First-principles data

## V₂AlB₂ (Cmmm), on the lattice of Mn2AlB2
PBEsol+DMFT results
largest long-lived d-shell local moment in the paramagnetic state: 0.297 μB
largest instantaneous d-electron local moment: 1.802 μB
quasiparticle mass renormalisation: 1.279

## ZrScFe₇ (Cm)
PBEsol+DMFT results
largest long-lived d-shell local moment in the paramagnetic state: 1.448 μB
largest instantaneous d-electron local moment: 2.208 μB
quasiparticle mass renormalisation: 2.796